Simulation summary

ωB97X-D3(BJ) run on the gas-phase ligand exchange Mo(CH2CHCH2)Cp(CO)2 + GeH4 → MoHCp(CO)2 + GeH3CH2CHCH2 finished: singlet TS entropy with respect to the isolated reactants (step 1 of 2, 298 K, 1 bar) = -121.4 J/(mol K), zero-point correction to the barrier measured from the separated reactants for step 1 of 2 on the singlet pathway = -0.7 kJ/mol
r2SCAN-D4/SMD//B3LYP-D4 run on H₃PO₄-promoted hydrolysis by water of the Si-O bond of a Si(CH₂CH₂CF₃)(CH₃)₂-OSiH₃ model cluster (silylated oxide or low-k film), aqueous, 3 additional explicit water molecules, 1 M etchant, direct pathway without adduct formation (remark: this method missed its lab check; the change with temperature is unreliable) finished: per-bond log10 TST rate (rate in s⁻¹) for 1 M etchant at T = 80 °C = -4.4, per-bond log10 TST rate (rate in s⁻¹) for 1 M etchant at T = 160 °C = -3.3
rev-vdW-DF2 run on pristine Rh(111) slab, band of the C-H stretch of CH3 bonded to two Rh (the higher in wavenumber of 2 such; one mode per cell) at the reacting site after the step AlMe3 → AlMe2* + Me*, cell area 1.0 nm² (remark: such values missed their lab check in r2SCAN+rVV10; the product may have lower forms) finished: harmonic wavenumber = 2909 1/cm
HSE06 on r2SCAN geometries run on amorphous In-Ga oxide (In:Ga = 1:2), O atom (bonded to 2 In and 1 Ga; 3.88 Å from the defect) at interstitial H (charge -1; as H on metal; nearest metals In at 1.8 Å, Ga at 1.9 Å, Ga at 2.6 Å, In at 2.7 Å and Ga at 3.2 Å) (remark: such values missed their lab check; a learned potential made the glass; usually not the lowest form at this charge) finished: oxygen-17 quadrupolar coupling C_Q = 6.45 MHz
r2SCAN+rVV10 run on a single Co adatom on monolayer h-BN under 1.5% of biaxial tension (remark: this method missed its lab check on metal adatoms) finished: E_b of the adatom relative to the free atom (negative = bound) = -0.807 eV
r2SCAN+rVV10 run on La substituting for Al at the 180° domain wall on (101̄0) in wurtzite AlN, IDB* zigzag inversion boundary, net charge 0 on the defect, defect density on the wall 1 per 185 Å², wall moving as a whole flat front (remark: not checked against measurements; the path didn't fully converge) finished: ΔE‡ of the domain-wall step through the defect, easier direction = 6.022 eV, energy barrier for the domain wall to step through the defect in the harder direction = 6.137 eV, E_a for domain-wall motion past the defect (overall, easy direction) = 6.182 eV, maximum cumulative energy rise as the domain wall passes the defect, harder direction = 6.254 eV
ωB97M-V//r2SCAN+rVV10 run on SnF₄ (bulk) in I4/mmm, etch reaction SnF4(s) + C2H6(g) → SnF3(C2H5)(g) + HF(g) (remark: only r2SCAN+rVV10 has a lab check's verdict) finished: overall energy of reaction per atom etched = 2.18 eV
r2SCAN with HSE06 band edges run on luzonite Ga₃AlAs₄, Bᵢ, atomically ordered alloy, growth limit most favourable to defect formation, boron chemical potential of -0.09 eV measured from the element (remark: a lower state may be missing; not checked against measurements) finished: formation energy at the VBM for charge state +3 = 3.63 eV, formation energy at the VBM for charge state +2 = 3.85 eV, formation energy at the VBM for charge state +1 = 3.23 eV, formation energy at the VBM for charge state 0 = 4.33 eV, formation energy at the VBM for charge state -1 = 5.50 eV, formation energy at the VBM for charge state -2 = 7.50 eV